Calculated properties

compound & space group & case & method & remark & result & experiment \\
\hline
hafnium indium carbide MAX phase & - & - & G0W0@r2SCAN & - & G0W0 electron lifetime at 2 eV 10.2 fs; G0W0 electron inelastic mean free path at 2 eV 6.1 nm; G0W0 electron inelastic mean free path at 5 eV 1.0 nm; G0W0 hole lifetime at 2 eV 6.7 fs; hot-hole inelastic mean free path λ$_h$ at 2 eV from one-shot GW 2.5 nm & - \\
zincblende magnesium selenide & F$\bar{4}$3m, #216 & wavelength: 193 & HSE06 with independent particles, at long wavelengths & - & long-wavelength refractive index (HSE06-IPA) 2.06; long-wavelength birefringence in the independent-particle approximation with HSE06 bands 0.000 & MgSe (phase not stated): refractive index = 2.44 (at 589 nm) \\
HfZr2N4 & Pnma & (001) surface & DFT-r2SCAN & - & surface formation energy 1.40 J/m^2 & - \\
Ta$_3$C$_2$ & Immm, #71 & - & DFT-r2SCAN & - & shear modulus of elasticity 147 GPa; Young's modulus 373 GPa & - \\
ScSbS$_3$ & P2$_1$/m, #11 & - & G0W0@r2SCAN (with r2SCAN's spin-orbit coupling added) & - & calculated lowest direct energy gap at the G0W0 level including spin–orbit interaction 2.14 eV; calculated E$_g$,dir − E$_g$ (G0W0+SOC) 0.36 eV & - \\
MoTiB & Cmcm, #63 & - & DFT-r2SCAN & - & incompressibility 233 GPa & - \\
Cu2SiTe2Se & Cmc21 & (100) surface & r2SCAN+rVV10 & - & surface formation energy 0.34 J/m^2 & - \\
RbAuTe & P63/mmc & (11-22) surface & r2SCAN+rVV10 & - & surface formation energy 0.37 J/m^2 & - \\
OsSm$_6$O$_{12}$ & R$\bar{3}$, #148 & (0001) face & DFT-r2SCAN & - & surface formation energy 0.83 J/m^2 & - \\
BePr$_2$CaO$_5$ & Pna2$_1$, #33 & - & DFT-r2SCAN & 4f levels left out & calculated band gap E$_g$ 4.49 eV & - \\
Gd3AlO6 & Cmc21 & - & DFT-HSE06 & - & calculated lowest direct bandgap 5.93 eV; calculated band gap in the presence of spin-orbit coupling 5.79 eV & - \\
Nb$_2$TaB$_6$ & P6/mmm, #191 & - & r2SCAN+rVV10 & - & calculated density 8.70 g cm⁻³; E$_{compound}$ − E$_{competing}$ phases 19 meV atom⁻¹; cohesive energy 7.38 eV/atom; electronic DOS g(E$_F$) 0.32 per eV per atom & - \\
ZnHg$_2$Se$_3$ & Cc, #9 & (33$\bar{1}$) face & r2SCAN+rVV10 & - & surface formation energy 0.38 J/m^2 & - \\
BeY$_2$CaO$_5$ & Pna2$_1$, #33 & - & PBE0 & - & ΔH$_f$ -3.34 eV/atom & - \\
CrSiS$_3$ & R$\bar{3}$, #148 & temperature: 300, mass of: Si, mass: 72.6 & Boltzmann equation in r2SCAN+rVV10, with Si's mass set to 72.6 & without scattering by spins & b-axis lattice thermal conductivity at 300 K (BTE, r2SCAN) with the atomic mass of one element changed 36.33 W m-1 K-1; κ$_{ph}$ ∥ c (300 K, phonon BTE, DFT-r2SCAN, modified mass for one element) 2.78 W m-1 K-1 & - \\
Mn2GeO4 & Pnma & - & Boltzmann equation in r2SCAN+U & - & proportion of κ$_{lat}$ carried by intermode tunnelling at 300 K calculated with r2SCAN+U 12.64 %; mean relative phonon linewidth at 300 K (r2SCAN+U) 3.3 % & - \\
dysprosium aluminate perovskite & - & - & PBEsol, with the gap widened to HSE06's & 4f levels left out & electronic dielectric constant with a scissor shift to the HSE06 band gap 3.7; static relative permittivity ε$_r$ with the bandgap opened to match HSE06 18.7 & - \\
AgHoBaSe$_3$ & Cmcm, #63 & - & r2SCAN+rVV10 & - & shear modulus of elasticity 28 GPa; Young's modulus 71 GPa & - \\
Sr6HfO8 & Fm-3m & - & DFT-HSE06 & - & V/N 17.3 Å³ per atom & - \\
Nb$_4$TaC$_5$ & Immm, #71 & - & DFT-r2SCAN & - & calculated density 9.06 g cm⁻³; E$_{compound}$ − E$_{competing}$ phases 10 meV atom⁻¹; cohesive energy 7.82 eV/atom; electronic DOS g(E$_F$) 0.35 per eV per atom & - \\
Cd$_3$Se$_2$S & Cc, #9 & - & r2SCAN+rVV10 & - & shear modulus of elasticity 15 GPa; Young's modulus 41 GPa & - \\
IrSbTe & P2$_1$3, #198 & - & Boltzmann equation in r2SCAN & - & relative coherence contribution to the lattice thermal conductivity at 300 K (BTE, r2SCAN) 0.39 %; κ$_L$,max/κ$_L$,min at 300 K (r2SCAN, BTE) 1.00; lowest principal lattice thermal conductivity at 300 K from the phonon Boltzmann equation with r2SCAN force constants 17.75 W m-1 K-1; ⟨Γ/ω⟩ (phonon BTE, r2SCAN, 300 K) 0.17 %; κ$_l$,avg (300 K, phonon BTE, r2SCAN) 17.75 W m-1 K-1 & - \\
CaGa$_2$S$_4$ (calcium thiogallate) & Cccm, #66 & - & AMSET without the carriers' screening of phonons (r2SCAN's bands fitted to HSE06's, with spin-orbit coupling) & - & relative contribution of polar optical phonons to electron scattering in the pure crystal at 600 K 97 %; AMSET n-type PF_best/PF_worst at 600 K and the optimal doping for the best axis 8.0; maximum n-type power factor along the best axis at 600 K (AMSET) 10.8 μW/(cm K²); σ (AMSET, n$_e$ = 10¹⁹ cm⁻³, T = 600 K) 16 S/cm; μ$_e$ (n = 10¹⁹ cm⁻³, 600 K, AMSET) 10 cm²/(V s) & - \\
monoclinic Cu$_2$SiS$_3$ & Cc, #9 & temperature: 300, mass of: S, mass: 127.6 & Boltzmann equation in r2SCAN, with S's mass set to 127.6 & - & directionally averaged κ$_L$ at 300 K from the r2SCAN phonon BTE with one element's mass altered 4.52 W m-1 K-1; lattice thermal conductivity along the most conductive direction at 300 K (BTE, r2SCAN, atomic mass of one element changed) 5.10 W m-1 K-1; minimum over directions of the lattice thermal conductivity κ$_l$ at 300 K from r2SCAN Boltzmann transport with mass substitution on one element 4.16 W m-1 K-1; lattice thermal conductivity anisotropy κ$_{max}$/κ$_{min}$ at 300 K with one element's mass changed (BTE, r2SCAN) 1.22; direction-averaged κ$_L$ at 300 K without isotope scattering (r2SCAN phonon BTE, modified atomic mass for one element) 4.55 W m-1 K-1; mean phonon Γ/ω at 300 K (r2SCAN BTE, atomic mass of one species altered) 2.42 % & - \\
Nb$_{14}$Ba$_4$O$_{23}$ & Cmmm, #65 & - & DFT-r2SCAN & - & root mean square Fermi velocity 2.73 10⁵ m/s; plasma frequency ω$_p$ along a 1.05 eV; plasma frequency along the b axis 1.35 eV; ω$_p$,c 2.94 eV & - \\
Ruddlesden–Popper Sn$_2$Ba$_3$O$_7$ & - & - & Boltzmann equation in r2SCAN & - & relative coherence contribution to the lattice thermal conductivity at 300 K (BTE, r2SCAN) 5.46 %; κ$_L$,max/κ$_L$,min at 300 K (r2SCAN, BTE) 1.88; minimum over directions of the r2SCAN lattice thermal conductivity (LTC) at 300 K 3.32 W m-1 K-1; ⟨Γ/ω⟩ (phonon BTE, r2SCAN, 300 K) 2.35 %; κ$_l$,avg (300 K, phonon BTE, r2SCAN) 5.28 W m-1 K-1 & - \\
TiHfB$_4$ & P6/mmm, #191 & (11$\bar{2}$4) face & DFT-r2SCAN & - & surface formation energy 3.28 J/m^2 & - \\
CuK$_2$P & Cmcm, #63 & - & DFT-r2SCAN & - & total magnetic moment per atom 0.00 μB per atom & - \\
chalcopyrite zinc silicon phosphide & I$\bar{4}$2d, #122 & - & r2SCAN+rVV10 & - & total magnetic moment per atom 0.00 μB per atom & - \\
VLa$_3$O$_6$ & Cmc2$_1$, #36 & - & r2SCAN+U & - & V/N 16.0 Å³ per atom & - \\
Cu$_2$BaGeSe$_4$ & P3$_1$21, #152 & - & AMSET without the carriers' screening of phonons (r2SCAN's bands fitted to HSE06's, with spin-orbit coupling) & - & μ$_e$ (AMSET, 600 K) 48 cm²/(V s); maximum n-type power factor at 600 K (AMSET) 9.5 μW/(cm K²); S (AMSET, n$_e$ = 10¹⁹ cm⁻³, T = 600 K) -305 μV/K; maximum figure of merit zT under electron doping at 600 K using an assumed lattice thermal conductivity 0.42; AMSET-calculated n-type mobility at 600 K along the axis with the second-highest mobility 50 cm²/(V s); polar optical phonon scattering rate of electrons in the pure crystal at 600 K 83.0 per ps & - \\
AuSrBaSi$_3$ & Fmmm, #69 & (111) face & DFT-r2SCAN & - & surface formation energy 0.72 J/m^2 & - \\